| crystal | space group | system | method | remark | result |
|---|---|---|---|---|---|
| reaction HI* → H* + I* on Ir(111) precovered with 1.9 (MeCp) per nm² | - | A = 1.61 nm² | optB88-vdW//rev-vdW-DF2 | the same calculation in rev-vdW-DF2 missed its lab check on clean surfaces' barriers; the saddle is mainly another motion than the bond's breaking | forward barrier Ea,fwd, referenced to the adsorbed reactant 0.22 eV; reverse activation barrier from the separately adsorbed products 1.90 eV |
| monoclinic gallium(III) oxide | - | Tc on the Ga site, charge +1, spin 3/2, on the Ga site with 6 O at a mean 2.00 Å, about Cs symmetry, nucleus: Ga with 4 O at 1.82 to 1.86 Å, 3.38 Å from the atom with the most spin, mean of 2 alike, the higher in isotropic coupling's size of 2 such | DD-PBE0 on HSE06 geometries | - | e²qQ/h for ⁶⁹Ga 17.0 MHz; Voronoi spin population of the atom 0.006 electrons |
| reaction [Au(C3H4N2)(H2O)3]³⁺ + C3H4N2 ⇌ [Au(C3H4N2)2(H2O)2]³⁺ + H2O in aqueous solution | - | ligand, in any protonation state: imidazole | r2SCAN-D4/SMD//B3LYP-D4 with no outer waters | the same calculation in ωB97M-V/SMD missed its lab check; the method's mean absolute error on like measurements is 10.1 log units | decadic logarithm of the complexation constant at 25 °C 19.8 |
| 3C-silicon carbide | - | Mg on the C site, neutral, off-site Mg, vacancy–interstitial-like, defect concentration 1×10²⁰ cm⁻³ | r2SCAN + T-matrix and Boltzmann transport | this method missed its lab check; may not be converged in the phonon mesh | kL (T = 300 K, boundary scattering length 20 nm) 23.9 W/mK; kL (T = 300 K, boundary scattering length 100 nm) 44.2 W/mK; kL (T = 300 K, boundary scattering length 1000 nm) 71.7 W/mK |
| non-crystalline InGaZnO4 formed by cooling at 3 kelvin per picosecond | - | O atom (bonded to 2 Ga and 2 Zn; 3.06 Å from the defect) at an O vacancy with one H 2.2 Å away (charge -1; as H on metal; the missing O was bonded to 2 Ga and 1 Zn; the metals nearest to the vacant site are Ga at 1.6 Å, Ga at 1.6 Å, Zn at 2.1 Å, Ga at 3.2 Å and Zn at 3.4 Å) | DFT-r2SCAN | not checked against measurements; a learned potential made the glass; metals trap two of the electrons, and in HSE06 such forms are almost never as stable as charge +1; without the cell's charged background, about 0.2 eV higher per unit of positive charge; with the core hole its sign may differ | ΔEB(O 1s, initial state) with respect to the pristine-film O average 0.06 eV; initial-state oxygen 1s core-electron binding energy minus that of the same atom without the defect -0.33 eV |
| zircon-type hafnium silicate | - | F–vacancy defect pair (F(O)–V(O)), charge -2, spin 1/2, about Cs symmetry, nucleus: O with 1 Si at 1.75 Å and 2 Hf at 2.08 to 2.20 Å, 3.91 Å from the atom with the most spin, mean of 2 alike | PBEsol on HSE06 geometries | - | a_iso(¹⁷O) -25.7 MHz; uniaxial hyperfine constant b of the oxygen-17 nucleus (A∥ = a + 2b) -1.41 MHz; Voronoi spin population of the atom 0.016 electrons |
| transition state for N penetration into the Mo(100) surface | - | the weakest-bound atom of a 10.1 N atoms/nm² adlayer (8 per cell), others kept on the surface, between its most stable site within 2.15 Å below the surface and that 2.15–4.3 Å deep | rev-vdW-DF2 | - | max. host atom displacement (combined effect of all N in the cell) 0.86 Å; elastic energy stored in the cell's host lattice by all its nitrogen atoms 4.38 eV |
| rhombohedral LaAlO3 | R-3c | N on O's site next to Si on Al's site, charge +4, C1 symmetry, local vibrational mode: the 3rd highest of 5 found about its light atoms, shared by the defect's N and Si | DFT-r2SCAN | its lab check passed, but had no case like this | mode frequency (harmonic) 1010 1/cm; harmonic LVM frequency ω with ³⁰Si instead of ²⁸Si as the defect Si atom 1000 1/cm; harmonic wavenumber after ¹⁴N → ¹⁵N isotopic substitution at the defect N atom 1000 1/cm |
| gaseous ZnEt2(OH2) | - | name: aquadiethylzinc | binary-encounter-Bethe (BEB) theory on G0W0 levels//ωB97X-D3(BJ) | this method missed its lab check | total electron ionization (EI) cross-section maximum 18.1 Å² |
| niobium trialuminide | I4/mmm, tetragonal | Ge on the Nb site, chemical potentials bounded by the elemental phases or spontaneous vacancy formation, competing compounds not considered | DFT-r2SCAN | not checked against measurements | solution energy of Ge under Nb-rich conditions, relative to bulk Ge 4.49 eV; solution energy of Ge under Al-rich conditions, relative to bulk Ge 2.56 eV |
| amorphous indium zinc oxide with an atomic In:Zn ratio of 1:3 | - | O atom (bonded to 4 Zn; 3.88 Å from the defect) at an O vacancy holding two H (charge 0; as two H on metals; the missing O was bonded to 3 In and 1 Zn; nearest metals In at 1.7 Å, Zn at 2.3 Å, In at 2.4 Å, In at 2.7 Å and In at 3.6 Å) | LAK on r2SCAN geometries | such values missed their lab check; a learned potential made the glass | oxygen-17 quadrupolar coupling C_Q -2.45 MHz |
| Co(TMEDA)(C2H5)Cl* + H* → Co(TMEDA)Cl* + C2H6* on Co(0001) | - | tmeda: tetramethylethylenediamine | optB88-vdW//rev-vdW-DF2 | this method puts whole depositions too far uphill; a pose with a barely broken bond is lower | ΔrE for separately adsorbed species -0.96 eV |
| amorphous In-Zn oxide (In:Zn = 5:1) | - | In atom (neighbours O at 2.06, 2.10, 2.12, 2.14 and 2.32 Å; nearest metal In at 3.16 Å; 2.47 Å from the defect) at an O vacancy (charge +2; the missing O was bonded to 3 In; nearest metals In at 2.3 Å, In at 2.5 Å, In at 2.8 Å, In at 3.2 Å and In at 3.2 Å) | LAK ΔSCF on r2SCAN geometries | not checked against measurements; a learned potential made the glass; without the cell's charged background, about 0.2 eV higher per unit of positive charge | core-electron binding energy shift ΔCEBE of In 3d from the In mean in the defect-free film 0.59 eV |
| HCOOH* → HCOO* + H* step on rhodium(111) carrying 2.5 preadsorbed N,N'-dimethylacetamidinate (Me-amd) ligands per nm² | - | 1.57 nm² cell, Me-amd: N,N'-dimethylacetamidinate | rev-vdW-DF2 | not checked against measurements | ΔrE for separately adsorbed species -0.57 eV |
| breaking of the silicon-silicon bond in SiH2F-SiH3 (a molecular model of silicon) by the F⁻ ion in water | - | extra explicit waters: 3, etchant: 1 M, mechanism: associative | ωB97M-V/SMD//B3LYP-D4 | this method missed its lab check; no saddle was found, so a constrained structure stands in for it | electronic energy of transition state 3, where the silicon–oxygen bond forms, relative to infinitely separated reactants -0.4 kJ mol⁻¹ |
| cadmium selenide | F-43m, cubic | under (111)[1-10] shear, all other stress components relaxed | DFT-r2SCAN | - | length of the most stretched Cd–Se bond at 36.8% shear strain 2.712 Å; length of the most stretched Cd–Se bond at 38.5% shear strain 2.717 Å |
| short-circuited stack of SrO-terminated SrRuO3(001) bottom electrode, tetragonal P4mm BaTiO3 (001) film and Ir(001) top electrode | - | 17 cation planes thick, ending in TiO2, cubic perovskite SrRuO3 and fcc Ir strained to fit the film, abrupt single-domain model, polarized away from the top interface, reached by spontaneous reversal from the opposite polarity, at the interface that the polarization points toward | r2SCAN+rVV10 | not checked against measurements | density of atomic contacts across the interface between film-side Ti and electrode-side Sr 25.4 per nm²; d_min(Ti_film–Sr_electrode) 3.41 Å; interatomic distance averaged over Ti(film)···Sr(electrode) contacts 3.41 Å; density of atomic contacts across the interface between film-side Ba and electrode-side Sr 6.4 per nm²; d_min(Ba_film–Sr_electrode) 3.99 Å; interatomic distance averaged over Ba(film)···Sr(electrode) contacts 3.99 Å |
| zincblende cadmium sulphide | F-43m, cubic | Gd on the Cd site | DFT-r2SCAN | - | Bader charge on Gd for defect charge state q = +1 1.92 e |
| gaseous AlMe2(hmds)⁺ | - | doublet, cation of: (bis(trimethylsilyl)amido)dimethylaluminium | ωB97X-D3(BJ) | - | Hirshfeld charge q(Al) 0.58 e; net Hirshfeld charge of each methyl (CH3) ligand -0.11 e; Hirshfeld group charge of the hmds ligand 0.63 e; Hirshfeld spin population on the Al atom 0.03; Hirshfeld spin density on each methyl ligand 0.03; Hirshfeld spin population on the bis(trimethylsilyl)amido ligand 0.91 |
| 2H-MoTe2 (space group P63/mmc) with As replacing 1.56% of the Te atoms (4.1×10²⁰ cm⁻³) | - | layered bulk, neutral dopants in a periodic supercell, undoped r2SCAN+rVV10 lattice parameters, without SOC | r2SCAN on r2SCAN+rVV10 geometries | not checked against measurements; the sampled k-points may miss some valleys | EV − EF (undoped host with the same number of holes in jellium) 0.120 eV |
| O interstitial near the o-Hf0.5Zr0.5O2(100)/a-SiO2 interface | - | on the amorphous SiO2 side of interface 2 at 0.8 Å, 1 O + 1 Si neighbours in the +2 state and 1 Hf + 2 Si in the -2 state | TASK | one site in one model; shallow levels aren't counted; includes a wider rearrangement of the stack; its rebonding leaves an atom further out short of a bond | stable charge state (EF at VBM of orthorhombic Hf0.5Zr0.5O2) 2 e; lowest-formation-energy charge state at the CBM of orthorhombic Hf0.5Zr0.5O2 -2 e |
| α-cristobalite SiO2(101) slab bearing 4.9 single silanols (≡Si-OH) per square nanometer of surface | - | band of the B-O stretch of O bonded to B and Hf (mixed with the B-O stretch of OH bonded to B and Hf; B-O stretch of O bonded to B and Si; one mode per cell) at the reacting site after the step B-O-H* + HfCl4 → B-O-HfCl3* + HCl (earlier: BCl3 binds at O-H and loses Cl as HCl, then H2O replaces the grafted group's Cl with OH, releasing HCl (twice)), simulation cell of 1.6 nm² | DFT-PBEsol | such values missed their lab check in r2SCAN+rVV10; the product may have lower forms | harmonic normal-mode frequency 1237 1/cm |
| Cp adsorbed on Si-terminated MnP-type RhSi(011) (axes b < a < c) precovered with 12.6 Si per nm² | - | A = 1.58 nm² | r2SCAN+rVV10//rev-vdW-DF2 | the same calculation in rev-vdW-DF2 missed its lab check on clean surfaces; the search may have missed a lower arrangement of the layer | E_form using CH4 gas and H2 gas as references 5.50 eV; change in E_ads with respect to the pristine surface (positive = less strongly bound) -0.14 eV |
| β-Si3N4(0001) with surface densities of 6.0 nm⁻² for NH2 and 6.0 nm⁻² for NH | - | gain peak (mostly the N-H stretch of hydrogen-bonded NH2 bonded to Si; the lower in wavenumber of 2 such) in the infrared difference spectrum (after less before, reacting groups only, field normal to the surface, 20 cm-1 line width) of the step N-Hf(NH2)(NMe2)2* + NH3 → N-Hf(NH2)2(NMe2)* + HNMe2 (earlier: Hf(NMe2)4 binds at N-H and loses NMe2 as HNMe2, then NH3 replaces the grafted group's NMe2 with NH2, releasing HNMe2), simulation cell of 1.5 nm² | r2SCAN+rVV10 | such values missed their lab check in r2SCAN+rVV10; the product may have lower forms | harmonic normal-mode frequency 3363 1/cm |